Computed values

At the r2SCAN molecular dynamics level, the recoil ejection of SiF from the surface of Si0.5Ge0.5(100)-(2×1), with one H on each dimer atom, then modified (H replaced by F: 1.6 per nm²) (kick along the outward normal to the group SiF as a whole, which has 3 Si-Ge bonds to the surface and whose Si lies 1.53 Å below the highest atom, 1.22 nm² cell at 0 K, one trajectory after a recoil of 7.469 eV) shows a force pulling the SiF back (at 110.8 fs) of 0.58 eV/Å, a force pulling the SiF back (at 139.3 fs) of 0.46 eV/Å and a force pulling the SiF back (at 173.8 fs) of 0.29 eV/Å.